At the GGA-PBEsol level, a two-dimensional (2D) nanosheet of NbMoSe4 shows a formation energy per atom of -0.77 eV/atom.
According to MACE-MPA-0 (machine-learned potential), SnHfSi2O8 in No. 65 has a formation energy per atom of -2.64 eV/atom.